crystal & symmetry & method & result \\
\hline
Na$_2$PtIr$_2$S$_6$ & C2/m, monoclinic & r2SCAN & electron mass (at 13° from [101]) 0.75 m_e; electron mass (along b) 0.82 m_e; electron mass (at 8° from [10−1]) 1.1 m_e \\
CsBBr$_4$ & Cmcm, orthorhombic & r2SCAN+rVV10 shifted to the HSE06 gap & refractive index at long wavelengths 1.64; electronic permittivity 2.70; refractive index at 589 nm 1.67; birefringence at long wavelengths 0.023; birefringence at 589 nm 0.024; Abbe number 40 \\
BaNiIrAs$_2$ & I$\bar{4}$m2, tetragonal & r2SCAN & field gradient Vzz (Ba) -7.69 ×10²¹ V/m²; field gradient's asymmetry (Ba) 0.00; quadrupole coupling size (Ba) 43.9 MHz; highest NQR line (Ba) 21.9 MHz; field gradient Vzz (Ni) -2.61 ×10²¹ V/m²; field gradient's asymmetry (Ni) 0.00 \\
YPd3In2 & Pnma & r2SCAN & electrons per atom (filled shells, In 5p) 2.2; band centre from the Fermi level (filled shells, In 5p) -3.17 eV \\
Ba3Pd2Au4 & C2/m & r2SCAN & plasma frequency 3.49 eV; rms Fermi velocity 6.28 ×10⁵ m/s; resistivity times mean free path 26.6 ×10⁻¹⁶ Ω m²; lowest plasma frequency 2.53 eV; highest plasma frequency 4.29 eV; resistivity times mean free path along best axis 18.1 ×10⁻¹⁶ Ω m² \\
Ti$_4$Ge$_2$CO & P$\bar{3}$m1, trigonal & r2SCAN & resistivity times mean free path along worst axis 27.3 ×10⁻¹⁶ Ω m² \\
LaNiRhSbP & P4/nmm, tetragonal & r2SCAN & plasma frequency 4.10 eV; rms Fermi velocity 5.53 ×10⁵ m/s; resistivity times mean free path 16.6 ×10⁻¹⁶ Ω m²; lowest plasma frequency 2.10 eV; highest plasma frequency 4.79 eV; resistivity times mean free path along best axis 12.2 ×10⁻¹⁶ Ω m² \\
Sr3ScV2O9 & P-3m1 & r2SCAN+U & electrons per atom (filled shells, Sc 3d) 1.3; band centre from the Fermi level (filled shells, Sc 3d) -4.57 eV; electrons per atom (filled shells, V 3d) 2.9; band centre from the Fermi level (filled shells, V 3d) -4.95 eV; electrons per atom (filled shells, O 2p) 5.0; band centre from the Fermi level (filled shells, O 2p) -4.01 eV \\
Mg$_4$AuIn & Pmmm, orthorhombic & r2SCAN & bulk modulus 44 GPa \\
Ba$_2$Pd$_3$AuSb$_4$ & P$\bar{4}$m2, tetragonal & r2SCAN+rVV10 & electrons per atom (filled shells, Ba 5p) 6.0; band centre from the Fermi level (filled shells, Ba 5p) -13.47 eV; electrons per atom (filled shells, Pd 4d) 9.4; band centre from the Fermi level (filled shells, Pd 4d) -3.16 eV; electrons per atom (filled shells, Au 5d) 9.7; band centre from the Fermi level (filled shells, Au 5d) -4.85 eV \\
V$_3$Mo$_2$Ru & P4/mmm, tetragonal & r2SCAN & interband ε2 (0.5 eV) 56; interband ε2 (0.75 eV) 53; interband ε2 (1 eV) 52; interband ε2 (1.25 eV) 41; interband ε2 (1.5 eV) 35; interband ε2 (2 eV) 36 \\
Na$_2$BaNpF$_8$ & I$\bar{4}$m2, tetragonal & r2SCAN & site moments (Np) 2.65 μB \\